Relaxed structures from a DFT study of the reaction CH3* + H* → CH4(g) (recombinative desorption) at two top atoms that face each other across a trough (Al-CH3 and Sb-H) on otherwise clean AlSb(110)

They can include metastable forms and reference structures, such as a clean host or a free molecule. Learned potentials proposed many of the starting structures, and made any amorphous part.

A slab (Al30CH16Sb30), relaxed in r2SCAN+rVV10 with the first 24 atoms held:
77
Lattice="13.0637 0 0 0 12.3166 0 0 0 25" pbc="T T F"
H 2.177 3.626 6
H 6.532 3.626 6
H 10.886 3.626 6
H 2.177 9.784 6
H 6.532 9.784 6
H 10.886 9.784 6
H 0 0.912 6.114
H 4.355 0.912 6.114
H 8.709 0.912 6.114
H 0 7.071 6.114
H 4.355 7.071 6.114
H 8.709 7.071 6.114
Al 0 0 7.404
Al 4.355 0 7.404
Al 8.709 0 7.404
Sb 2.177 4.619 7.404
Sb 6.532 4.619 7.404
Sb 10.886 4.619 7.404
Al 0 6.158 7.404
Al 4.355 6.158 7.404
Al 8.709 6.158 7.404
Sb 2.177 10.777 7.404
Sb 6.532 10.777 7.404
Sb 10.886 10.777 7.404
Al 2.185 9.142 9.523
Al 6.523 9.154 9.545
Al 10.888 9.153 9.544
Sb 4.358 1.474 9.599
Sb 8.71 1.459 9.607
Sb 13.061 1.471 9.599
Al 2.177 3.01 9.556
Al 6.54 3.009 9.551
Al 10.88 3.008 9.551
Sb 0.001 7.615 9.615
Sb 4.357 7.604 9.622
Sb 8.707 7.627 9.606
Sb 6.545 4.533 11.75
Sb 2.181 10.688 11.709
Al 4.37 12.226 11.734
Al 13.05 12.213 11.727
Sb 2.183 4.52 11.768
Sb 10.873 4.539 11.751
Al 0.002 6.066 11.772
Al 4.364 6.072 11.794
Al 8.704 6.101 11.771
Sb 6.533 10.666 11.764
Sb 10.88 10.663 11.764
Al 8.706 12.223 11.754
Sb 13.058 1.533 13.844
Al 2.23 9.049 13.824
Sb 4.375 1.549 13.856
Sb 8.697 1.495 13.901
Al 6.552 3.112 14.035
Al 10.863 3.063 13.999
Sb 4.379 7.524 14.012
Sb 8.695 7.635 13.976
Sb 13.057 7.605 13.974
Al 6.482 9.16 14.004
Al 10.886 9.17 14.012
Al 2.18 3.09 14.06
Al 0.039 5.528 15.637
Al 8.663 5.558 15.636
Al 8.71 11.804 15.587
Al 4.608 11.927 15.574
Al 12.828 11.915 15.563
Sb 2.186 10.823 15.898
Al 4.34 5.965 16.237
Sb 2.204 4.296 16.394
Sb 6.494 4.321 16.378
Sb 10.877 4.308 16.358
Sb 6.584 10.463 16.4
Sb 10.844 10.465 16.404
H 2.173 9.804 17.255
C 4.291 7.152 17.805
H 3.376 7.752 17.817
H 5.142 7.838 17.83
H 4.309 6.566 18.729
